At the r²SCAN+rVV10 level, an inhibitor layer of benzotriazole (bound by benzotriazole + OH* → C6H4N3* + H2O) on amorphous SiO$_{2}$ surface with an OH density of 4.1 nm⁻² (supercell area 1.45 nm², surface density 0.7 molecules per nm²) (remark: one patch of a glass that a learned potential made; the slab has a lower form) shows a highest occupied level of the slab (relative to vacuum) of -6.42 eV and a lowest unoccupied level of the slab (relative to vacuum) of -2.98 eV.
At the r²SCAN+rVV10 level, the etch step (*Si)(*SiH)2SiH + HBr(g) → (*Si)(*SiH)2SiBr + H2(g) (HBr replacing H) on Si(110), with one H on each top Si atom (1.25 nm² cell) (remark: its k-points omit Γ, so the gap may be too wide) shows a highest occupied level of the slab (before the step, relative to vacuum) of -5.31 eV, a lowest unoccupied level of the slab (before the step, relative to vacuum) of -3.23 eV and a highest occupied level of the slab (after the step, with any gaseous product gone, relative to vacuum) of -5.47 eV.
According to r²SCAN+rVV10, the etch step (*N)2SnF2 + H2O(g) → (*N)SnF2(OH) + *NH (H2O breaking the Sn-N back bond; once the site has reacted with 1 HF; Sn in place of the reacting Si atom; the site also has a dative bond to *NH2) on β-Si$_{3}$N$_{4}$(0001) (NH$_{2}$: 6.0 nm⁻², NH: 6.0 nm⁻²) (1.50 nm² slab model) has a highest occupied level of the slab (before the step, relative to vacuum) of -4.71 eV, a lowest unoccupied level of the slab (before the step, relative to vacuum) of -1.01 eV and a change in the cell's outward dipole (with the products adsorbed, from the surface before the step) of -0.45 e Å.
At the r²SCAN+rVV10 level, the etch step (*Ge)2(*GeF)GeF + F2(g) → (*Ge)2GeF2 + *GeF2 (F2 breaking the Ge-Ge dimer bond) on Ge(100)-(2×1), with one F on each dimer atom (1.28 nm² cell) (remark: its k-points omit Γ, so the gap may be too wide) shows a highest occupied level of the slab (before the step, relative to vacuum) of -7.30 eV, a lowest unoccupied level of the slab (before the step, relative to vacuum) of -5.94 eV, a highest occupied level of the slab (after the step, with any gaseous product gone, relative to vacuum) of -7.32 eV and a lowest unoccupied level of the slab (after the step, with any gaseous product gone, relative to vacuum) of -5.96 eV.
According to r²SCAN+rVV10, aminated monoclinic HfO2(001), with 3.8 bridging NH2 and 3.8 bridging OH per nm², after replacing 3.8 NH2 per nm² by F (1.05 nm² cell) (remark: the starting surface has a lower form) has a highest occupied level of the slab (relative to vacuum) of -7.25 eV and a lowest unoccupied level of the slab (relative to vacuum) of -3.07 eV.